Simulation summary

| compound | symmetry | case | theory | remark | result |
|---|---|---|---|---|---|
| ZrAg₃F₇ | Cm, monoclinic | holes | r2SCAN+SOC | The holes are so heavy that they may hop rather than move in bands, which the calculation assumes | highest power factor over relaxation time (300 K) 7.5 ×10¹⁰ W/(m K² s); highest power factor over relaxation time (600 K) 6.3 ×10¹⁰ W/(m K² s); highest power factor over relaxation time (900 K) 5.3 ×10¹⁰ W/(m K² s) |
| Sr₂CuAs₂O₈ | C2/m, monoclinic | - | DFT-HSE06 | - | electronic permittivity 2.82; refractive index 1.68; birefringence 0.075; reflectance below the gap 0.064; electronic polarisability 18.0 Å³ per formula unit |